Computed values

At the rev-vdW-DF2 level, Ru(Me-amd)2(CO)2 adsorbed on Ru(0001) precovered with 5.7 CO per nm² (1.59 nm² cell, Me-amd: N,N'-dimethylacetamidinate) shows a shortest Ru-Ru bond length at the adsorbate/surface interface of 2.75 Å, a nearest surface Ru distance from adsorbate N of 2.13 Å, a nearest surface Ru distance from adsorbate H of 1.98 Å, a nearest surface Ru distance from adsorbate C of 2.01 Å, a longest C–N bond in the adsorbed species of 1.48 Å and an adsorbate C–C bond length of 1.50 Å.